Computed values

DFT-r2SCAN run on Cd3ZnS3Te (space group P3m1), -3% (0001) biaxial strain finished: (0001) out-of-plane strain = 2.396 %